CaLaCo4As4 (P4/mmm) / HSE06 / mean density of states in a window of roughly ±0.2 eV centred on E_F 0.313 states/eV per atom / DOS spin polarization near E_F -16.83 % / Hill shear modulus 67.55 GPa / Young's modulus E in the Hill approximation 165.2 GPa / C11 223.2 GPa / C12 29.41 GPa